Simulation summary

Nb2VReS8 (Imm2); r2SCAN+D3(BJ); lowest optical phonon at the zone centre (negative if imaginary) -118.2 cm⁻¹
Pb₂ZnSnS₄ (Pmm2); SevenNet-0 (machine-learned potential); lowest optical phonon at the zone centre (negative if imaginary) -136.9 cm⁻¹
C13H16Ru (P-1), at 4 GPa; rVV10; lowest optical phonon at the zone centre (negative if imaginary) 60.03 cm⁻¹
BaCuZnGe₂ (I4̄m2); HSE06; lowest optical phonon at the zone centre (negative if imaginary) 59.51 cm⁻¹